DFT results

| Crystal | Symmetry | Case | Theory | Remark | Substitution energy [eV] |
|---|---|---|---|---|---|
| ScRhTe | F-43m | Ru substituting for Rh, 1 in 8 | HSE06 | doubtful: it includes the strain energy of another functional's geometry | 1.54 |
| Ga1 Mg1 Pt5 | P4/mmm | aluminum incorporated on the gallium sublattice, 1 out of 4 | r2SCAN+SOC | - | -0.71 |
| RuO2 | P42/mnm | Br substituting for O, 1 in 16 | r²SCAN | - | 4.00 |
| Cs1 Te1 | Pbam | selenium incorporated on the tellurium sublattice, 1 out of 16 | PET-OMat-S+D3(BJ) (machine-learned potential) | - | -0.13 |
| orthorhombic CuGeO3 | - | nickel incorporated on the germanium sublattice, 1 out of 6 | rVV10 | not the ground state | 2.87 |
| wurtzite CdS | - | tellurium incorporated on the cadmium sublattice, 1 out of 24 | PET-MAD-S 1.6 (machine-learned potential) | - | 3.56 |
| Ag2 Na1 Se2 Tl1 | P-3m1 | bromine incorporated on the selenium sublattice, 1 out of 18 | SCAN+rVV10 | doubtful: it includes the strain energy of another functional's geometry | -0.03 |
| Ni2Au2In | C2/c | Sn substituting for In, 1 in 6 | MACE-MPA-0 (machine-learned potential) | - | -0.16 |
| Al6 Cu1 | I4/mmm | silver incorporated on the copper sublattice, 1 out of 5 | SOGGA11 | - | 0.39 |
| antiferrodistortive SrTiO3 | - | cadmium incorporated on the titanium sublattice, 1 out of 8 | HSE06 | doubtful: the cell isn't fully relaxed | 12.15 |
| Hf1 O1 Zr3 | R-3m | chlorine incorporated on the oxygen sublattice, 1 out of 7 | r²SCAN | doubtful | 4.38 |
| Hf1 Ni2 Si2 | I4/mmm | ruthenium incorporated on the hafnium sublattice, 1 out of 5 | r²SCAN | - | 3.06 |
| 2H-NbS2 | P63/mmc | yttrium incorporated on the niobium sublattice, 1 out of 8 | LDA | doubtful: it includes the strain energy of another functional's geometry | 0.23 |
| Sr4Au5Ge3 | Cm | Zn substituting for Au (site 4 of 5), 1 in 15 | r²SCAN | - | 0.58 |
| MgHg2Zn2Se5 | I-4m2 | In substituting for Zn, 1 in 10 | PBEsol | doubtful | 0.67 |
| Hg1 Se3 Sn2 | C2/c | arsenic incorporated on the selenium sublattice (4-fold site), 1 out of 12 | HSE06 | doubtful: it includes the strain energy of another functional's geometry | 1.08 |
| P1 Sc6 Se2 Te3 | C2/m | yttrium incorporated on the scandium sublattice (site 2 of 2), 1 out of 18 | PBEsol | - | -0.23 |
| ordered In0.75Ga0.25Te0.25Se0.75 | Cm | bromine incorporated on the tellurium sublattice (next to 3 In), 1 out of 6 | r2SCAN+D3(BJ) | - | 0.11 |
| Zr3N2 | C2/m | Hf substituting for Zr (site 1 of 2), 1 in 21 | r²SCAN | - | 0.17 |
| Ag2 As1 O6 V1 | P-1 | phosphorus incorporated on the arsenic sublattice, 1 out of 4 | r²SCAN | - | -3.89 |
| Al1 Ga1 Ni1 Ru1 | Pmmm | tin incorporated on the aluminum sublattice, 1 out of 8 | PBEsol | - | 1.87 |
| MnAl | P4/mmm | In substituting for Al, 1 in 16 | BEEF-vdW | doubtful: it includes the strain energy of another functional's geometry | 1.60 |
| ordered Si0.5Ge0.5 | Imm2 | bismuth incorporated on the germanium sublattice (next to 4 Si), 1 out of 16 | LDA | doubtful: it includes the strain energy of another functional's geometry | 1.46 |
| purple plague (AuAl2) | Fm-3m | Rh substituting for Al, 1 in 32 | HSE06 | doubtful | 0.77 |
| rock-salt ScSe | Fm-3m | Cl substituting for Se, 1 in 16 | BEEF-vdW | - | 0.76 |
| S1 Se5 Zn6 | Pmm2 | iron incorporated on the zinc sublattice (site 3 of 4), 1 out of 24 | r2SCAN+rVV10 | doubtful: it includes the strain energy of another functional's geometry | 1.26 |
| Ba1 Nb2 O6 Ti2 | Cmmm | nitrogen incorporated on the oxygen sublattice (6-fold site), 1 out of 18 | PBEsol | - | 3.33 |
| L12 TiAl3 | - | tin incorporated on the titanium sublattice, 1 out of 8 | PBEsol | - | 3.01 |
| ordered InSe0.5S0.5 | P3m1 | arsenic incorporated on the selenium sublattice (site 2 of 3), 1 out of 9 | LDA | doubtful: it includes the strain energy of another functional's geometry | 1.78 |
| Hg1 Se3 Zn2 | Cc | cadmium incorporated on the mercury sublattice, 1 out of 6 | PBEsol | - | -0.74 |
| Au2 Ni7 | P-31m | copper incorporated on the nickel sublattice (next to 6 Au and 6 Ni), 1 out of 21 | HSE06 | doubtful: it includes the strain energy of another functional's geometry | 0.37 |
| Cu2 Sc2 Zn3 | C2/m | cadmium incorporated on the zinc sublattice (12-fold site), 1 out of 12 | GAM | doubtful: it includes the strain energy of another functional's geometry | 0.39 |